First-principles data

MS-PBEl predicts that tetragonal InAl4As4Sb (space group I-4m2, tetragonal) has a heat of formation of -0.40 eV per atom.